Computed values

formula; case; method; remark; ΔE_mix vs. isostructural 2D WS2 and 2D MoS2 [meV atom⁻¹]
ordered Mo0.25W0.75S2; sheet; optB86b-vdW; doubtful: it includes the strain energy of another functional's geometry; -1.641